Computed values

formula	system	method	remark	adsorption energy for molecular (undissociated) adsorption, negative if favourable [eV]
clean TiN(100) surface	tetrakis(tert-butoxo)hafnium adsorbed, in-plane cell area 1.78 nm²	RPBE//r2SCAN+rVV10	not checked against measurements	1.75
clean W(110) surface	Mo(CO)6 adsorbed on a full inhibitor layer of aniline (bound by aniline → C6H6N* + ½ H2; 2.7 per nm²), in-plane cell area 1.48 nm²	r2SCAN+rVV10	not checked against measurements	-0.63
a-HfO2 (6.7 OH/nm²)	(cyclopentadienyl)tris(dimethylamido)hafnium adsorbed on a full inhibitor layer of 1-hexyne (bound by BuCCH + OH* → C6H9* + H2O; 5.0 per nm²), less one molecule per cell,, in-plane cell area 1.19 nm²	r2SCAN+rVV10	not checked against measurements; one patch of a glass that a learned potential made	-0.87
α-cristobalite SiO2(101) with 4.9 single silanols per nm²	(1-ethyl-1,4-cyclohexadiene)(ethylbenzene)ruthenium adsorbed, 1.63 nm² cell	ωB97M-V//r2SCAN+rVV10	not checked against measurements	-1.08
clean Ru(0001) surface	bis(cyclopentadienyl)dimethylhafnium adsorbed on a full inhibitor layer of bis(dimethylamino)dimethylsilane (bound by SiMe2(NMe2)2 → SiC6H17N2* + ½ H2; 1.9 per nm²), in-plane cell area 1.57 nm²	rev-vdW-DF2//r2SCAN+rVV10	not checked against measurements	-0.57
clean Cu(111) surface	HfCl4 adsorbed on a full inhibitor layer of octylphosphonic acid (bound by OctPO3H2 → PC8H18O3* + ½ H2; 5.4 per nm²), in-plane cell area 1.48 nm²	r2SCAN+rVV10	not checked against measurements	-0.34
Si(100)-(2×1), with one H on each dimer atom, carrying the product of Ru(dmbd)(CO)3 → Ru(dmbd)(CO)2* + CO	H2 adsorbed, in-plane cell area 1.18 nm²	optB88-vdW//r2SCAN+rVV10	not checked against measurements	-0.10